formula	system	functional	F-Si bond distance [Å]	interatomic distance of the F-Hf bond (substrate to adsorbate) [Å]
β-Si₃N₄(0001):F,NH (6.0 and 6.0 nm⁻²)	surface F atom (bonded to Si, and to Hf of the adsorbate; 0.1 Å below the adsorbate-free surface's top heavy atom) beside intact adsorbed HfF4, coverage 0.67 per nm²	r2SCAN+rVV10	1.63	2.31